Computed values

| Compound | Symmetry | Functional | Remark | E_form [eV per atom] |
|---|---|---|---|---|
| RuCo4Al5 | P4/mmm | DFT-HSE06 | doubtful: it includes the strain energy of another functional's geometry | -0.53 |
| InPt5 | P-62m | revTPSS | - | -0.20 |